A H–O defect pair (H_i–O_i) in cubic Y2O3 in Ia-3 (charge state -1, C1 symmetry) was studied in RPBE at r2SCAN's lattice, where its distance H···O (to the nearest acceptor that the defect's H faces) equals 1.461 Å and its bond length O-H (at the defect) equals 1.018 Å.